Calculations on BeBr$_3$Cs (C2/m) with PET-OMat-S (machine-learned potential) yield an atomic volume of 36.3 A^3/atom.

With r²SCAN, we obtain for Cd2Be3S3Se2 (R3m) (remark: without LO-TO splitting) a maximum zone-center phonon frequency (no LO-TO splitting) of 618 cm-1.

Calculations on SrAl$_2$S$_4$ (strontium thioaluminate) (I422) (same cell size and shape as BaAl$_2$S$_4$) with r2SCANh yield a theoretical VBM–CBM gap of 4.79 eV.

Calculations on IrSn$_8$Zn$_3$ (Pm$\bar{3}$m) with MACE-MPA-0 (machine-learned potential) yield an atomic volume of 24.6 A^3/atom.

Calculations on AgCa$_2$NRh (P4/mmm) with PET-OMat-S (machine-learned potential) (remark: without LO-TO splitting) yield a maximum zone-center phonon frequency (no LO-TO splitting) of 753 cm-1.

Calculations on BiIrTe (Pca2$_1$) with r2SCAN0 yield a theoretical minimum direct band gap of 1.701 eV.

With PET-MAD-S 1.6 (machine-learned potential), we obtain for Cd$_4$MgSe$_3$Te$_2$ (R3m) an elastic constant C$_{44}$ of 13.49 GPa, a VRH Poisson's ratio of 0.339, a polycrystalline P-wave velocity of 3.487 km/s, a speed of sound (shear waves, polycrystal) of 1.719 km/s and an elastic Debye temperature θ$_D$ of 183.2 K.

Calculations on Cl$_6$CsInK$_2$ (R3) with B3PW91 yield a theoretical VBM–CBM gap of 5.44 eV.